First-principles data

We ran r2SCAN+rVV10 on the band of the antisymmetric N-H stretch of weakly hydrogen-bonded NH2 bonded to Si (one mode per cell) at the reacting site after the step N-H* + Ru(EtCp)(dmpd) → N-Ru(EtCp)* + Hdmpd (dmpd = 2,4-dimethylpentadienyl) on (0001)-oriented β-Si3N4 with 6.0 NH2 and 6.0 NH surface species per nm² (1.5 nm² cell) (remark: such values missed their lab check in r2SCAN+rVV10; the product may have lower forms; rough for a hydrogen-bonded group) and found that its anharmonicity-corrected wavenumber (Morse model) is 3428 cm⁻¹.
When the band of the O-H stretch of weakly hydrogen-bonded OH bonded to Si (the lower in wavenumber of 2 such; 2 modes per cell) at the reacting site before the step O-H* + SiMe3(NC4H8) → O-SiMe2(NC4H8)* + CH4 on hydroxylated α-cristobalite SiO2(101) (single silanols, 4.9 OH/nm²) (1.6 nm² cell) is calculated with r2SCAN+rVV10 (remark: such values missed their lab check in r2SCAN+rVV10; rough for a hydrogen-bonded group), the anharmonicity-corrected wavenumber (Morse model) is 3499 cm⁻¹.